First-principles data

formula & symmetry & system & functional & remark & result \\
\hline
ZnInGeAs3 & Cm & - & DFT-LDA & doubtful: it includes the strain energy of another functional's geometry & E_f -0.13 eV per atom \\
BaRu₂O₆ & Pbam & (010) surface, 10.1 Å film & r²SCAN & - & E_vac − E_F 5.51 eV \\
IrCoGe₂ & P4/mmm & (110) surface, 4.1 Å film & DFT-LDA & doubtful: it includes the strain energy of another functional's geometry & surface energy σ 1.40 J m⁻² \\
MnIr₂Ga & Fm-3m & Cr_Mn, 1 in 8 & GGA-PBEsol & - & density of states N(E) averaged over approximately E_F ± 0.4 eV 0.525 states/eV per atom; spin polarization near E_F 87.25 %; total spin magnetic moment of the cell 31.19 μ_B; largest atomic spin magnetic moment 3.427 μ_B \\